DFT results

Crystal  Space group  Theory  Result
tetragonal RbK2H2F  I4/mmm  HSE  energy of formation -1.06 eV/atom
hexagonal Ru5Rh  P-62m  r²SCAN  density of states within about 0.2 eV of the Fermi level 0.793 states/eV per atom; Drude plasma energy (mean over directions) 6.785 eV; Drude plasma energy (in the basal plane) 6.458 eV; Drude plasma energy (along c) 7.394 eV; resistivity times mean free path, ρλ (mean over directions) 6.240 10⁻¹⁶ Ω m²; resistivity times mean free path, ρλ (in the basal plane) 6.997 10⁻¹⁶ Ω m²